Calculated properties

At the r2SCAN level, Y6AsSb5 (C2/m) shows an atomic volume of 29.1 Å³ per atom.
At the AK13 level, Rb2BaCd2S4 (C2/m) shows a theoretical bandgap of 3.48 eV.
At the LDA level, CaH2PbO2Br2 (Cm) (remark: doubtful: it includes the strain energy of another functional's geometry) shows an E_f of -1.80 eV atom⁻¹.
At the r2SCAN level, the (010) surface of LaY5As6 (C2/m) (d_slab = 12.3 Å) shows a surface energy σ of 1.47 J/m².
According to HSE06, the (11-20) surface of ScZrSnC (P-6m2) (d_slab = 8.3 Å) (remark: doubtful: it includes the strain energy of another functional's geometry) has a surface energy σ of 1.91 J/m².
At the r2SCAN level, a tin dopant on a palladium site (SnPd) in B2 MnPd (Pm-3m) (sublattice concentration 1/16) (remark: not the ground state) shows a DOS within ~0.4 eV of EF of 0.415 states/eV per atom, a spin polarization P close to the Fermi level of -27.74 %, a total magnetic moment per cell of 72.4 μB and a maximum spin magnetic moment on a single atom of 4.266 μB.
According to r2SCAN+rVV10, Zr substituting for Ti (13-fold site) in Ti4MnAu3 (P4/mmm) (25% Zr) has a DOS within ~0.4 eV of EF of 0.759 states/eV per atom, a spin polarization P close to the Fermi level of 10.31 %, a total magnetic moment per cell of 1.953 μB and a maximum spin magnetic moment on a single atom of 0.860 μB.
According to PBEsol, a neutral hydrogen interstitial defect (H(i)) in Ag5Cu6Al (Cm) (36-atom cell, chemical potentials of the pure elements) has a defect formation energy of 0.25 eV.
At the BLYP level, the (010) surface of RhSbO4 (P21/c) (9.2 Å film) shows an E_vac − E_VBM of 5.80 eV.
At the TM level, a neutral hydrogen interstitial defect (H(i)) in Ru5Si3 (P6_3/mcm) (calculated in a cell of 32 atoms) shows a DOS within ~0.4 eV of EF of 0.686 states/eV per atom.
At the PET-OMat-S (machine-learned potential) level, In substituting for Cu in Pt2CuAl (P4/mmm) (1 in 8) shows a ΔE_sub of 0.35 eV.
According to rVV10, In substituting for Mo (site 4 of 4) in Mo4S7Te (P3m1) (1 in 12) has a ΔE_sub of 3.47 eV.